DFT results

r²SCAN+U gives Rb$_2$CoPtF$_6$ [P4/mmm, #123] an energy of formation of -2.24 eV/atom.
HSE06 gives RbTlF$_4$ [P$\bar{3}$m1, #164] an energy of formation of -2.21 eV/atom.
r²SCAN+rVV10 gives NaFe$_4$S$_4$ [Cmmm, #65] an energy of formation of -0.61 eV/atom.
an independent-particle absorption spectrum with spin-orbit coupling (PBE, with HSE06's shift) predicts that Pb$_3$Pa$_2$O$_8$ [I4/mmm, #139] (gap: HSE06, wavelength: 589, thickness: 500) has a calculated height of the onset of absorption above the band gap with spin-orbit coupling of 0.30 eV, a spread of the onset of absorption between polarisations with spin-orbit coupling of 0.06 eV, an absorption coefficient at 589 nm with spin-orbit coupling of 0.00 per μm, a limiting solar efficiency of a film 500 nm thick with spin-orbit coupling of 3.9 %, a refractive index at 589 nm with spin-orbit coupling of 2.63 and a birefringence at 589 nm with spin-orbit coupling of 0.098.
r²SCAN predicts that ordered Cd$_{0.25}$Zn$_{0.75}$Se [P$\bar{4}$3m, #215] has an energy of formation of -0.81 eV/atom.
r²SCAN+rVV10 gives YC$_6$Te$_2$ [P$\bar{3}$m1, #164] a calculated band gap of 0.00 eV.
r²SCAN predicts that Fe$_2$CoAl$_2$ [I4/mmm, #139] has a largest atomic moment of 2.58 μB, a magnetisation of 0.84 T, a size of the spin polarisation at Fermi level of 52 % and a lead of parallel spins over the best other order of 111 meV per magnetic atom.
TASK gives AgInSiS$_4$ [I$\bar{4}$, #82] a calculated band gap of 3.16 eV.
an independent-particle absorption spectrum (r²SCAN, shifted to G0W0's gap) gives NaScP$_2$Se$_6$ [P$\bar{3}$1c, #163] (gap: G0W0, wavelength: 365, thickness: 500) a calculated height of the onset of absorption above the band gap of 0.02 eV, a refractive index at 365 nm of 2.97 and a birefringence at 365 nm of 0.538.
r²SCAN+rVV10 predicts that RbAu4InS4 [F222] has a net moment of 0.00 μB/atom.
HSE06 gives RbSbO$_2$F$_2$ [P4/mbm, #127] a net moment of 0.00 μB/atom.
r²SCAN (on a learned potential's structures, which DFT didn't relax again where its forces were small, with any size correction from that potential's own relaxations) gives Li$_2$GeO$_3$ [P2$_1$/c, #14] (ion: Li, by: vacancy, directions: 1) a migration barrier for Li by vacancies of 0.33 eV.
r²SCAN predicts that LaNi3B2 [P6/mmm] has an energy of formation of -0.31 eV/atom.
r²SCAN+U fit to orders, mean field predicts that NaLiMnO3 [C2/m] has a mean-field Curie temperature by the fit to orders of 30 K.
PBE predicts that Zr4Tc [I4/m] has a density of 7.30 g/cm³, an energy above competing phases of -44 meV/atom, a cohesive energy of 6.53 eV/atom and a states at Fermi level of 1.04 per eV per atom.
r²SCAN predicts that Ni2CrTiO6 [R3] has a net moment of 0.20 μB/atom.